Simulation summary

Q: What does GLLB-SC give for trigonal CdS2Zn in No. 156?
A: The calculated Eg is 2.55 eV.

Task: estimate the B3LYP+D4 result for the (10-10) surface of 2H-CuGaO2 in P63/mmc (12.7 Å film).
Answer: calculated Eg 2.60 eV
In the lab, bulk CuGaO2 (delafossite) shows an optical gap of 3.6 eV (direct absorption edge).

Q: What does BLYP give for orthorhombic AgCr2CuS8Ti2 in No. 44?
A: The calculated Eg is 0.00 eV.

Q: What does PBE0 give for the (11-20) rhombohedral CdInO4Sc surface in No. 160 (film 8.5 angstroms in thickness)?
A: The calculated Eg is 3.86 eV.